First-principles data

An atomically thin sheet of ordered BiSbS1.5Te1.5 was studied in PW91, where its electron affinity χ equals 4.9 eV.
ordered PbS0.5Se0.5(11-20) [R-3m, #166] (4.3 Å film) was studied in LDA, where its electron affinity χ equals 3.3 eV.
Within r2SCAN+rVV10, an atomically thin sheet of 2H-PbI2 [P-3m1, #164] (1 layer) is found to have an electron affinity χ of 3.7 eV.
Within LDA, ordered AlSe0.5S0.5(100) [Pmn2_1, #31] (11.2 Å film) is found to have an electron affinity χ of 4.3 eV.
Within PBE0@PBE, beta-Si3N4(0001) (5.8 Å film) is found to have an electron affinity χ of 3.0 eV. Experimentally, Si3N4 (amorphous) has an electron affinity of 2 eV.
Within GGA-PBEsol, the (001) surface plane of insoluble anhydrite (CaSO4) (10.5 Å film) is found to have an electron affinity χ of 1.6 eV.
Within GGA-PBEsol, NaZnAs(100) [P4/nmm, #129] (6.2 Å film) is found to have an electron affinity χ of 3.6 eV.
ordered Mg0.8Cd0.2O(010) [Immm, #71] (6.5 Å film) was studied in LDA, where its electron affinity χ equals 3.0 eV.